Crystal, Symmetry, System, Method, Remark, Result
SnPt3Se8, P-3m1, "neutral V_Se (site 1 of 4), 36-atom supercell", r2SCAN+D3(BJ), -, density of states within about 0.4 eV of the Fermi level 0.213 states/eV per atom
Hf2VS6, R-3, "2D form, number of layers: 1", r2SCAN+D3(BJ), -, cleavage energy 0.37 J/m²
AuAgSb, F-43m, "(110) facet, thickness t = 9.1 Å", optB86b-vdW, -, work function 4.76 eV
Ag3PTe4, Pmn2_1, -, HISS, -, calculated band gap 1.09 eV
YSi2, P6/mmm, "Zn substituting for Si, 1 in 16", HSE06 hybrid DFT, doubtful: it includes the strain energy of another functional's geometry, substitution energy -0.83 eV
TiV3, P4/nmm, "(101) facet, thickness t = 8.7 Å", HSE06 hybrid DFT, doubtful: it includes the strain energy of another functional's geometry, surface energy 2.43 J/m²
Fe2Ir, C2/m, -, r2SCAN meta-GGA, -, energy of formation -0.09 eV per atom
Ti5ZnGa2, C2/m, "Hg_Zn, site fraction 1/4", HSE06 hybrid DFT, -, substitution energy 0.05 eV